Simulation summary

| crystal | case | method | binding energy with respect to the top of the valence band [eV] | core-electron binding energy shift (ΔCEBE) [eV] | core-level shift in the initial-state approximation [eV] | final-state contribution to the core-level shift [eV] |
|---|---|---|---|---|---|---|
| scheelite hafnium germanate | O 1s core level, reference: IrO2, in space group 136 | r2SCAN | 528.47 | -1.53 | -3.38 | 1.85 |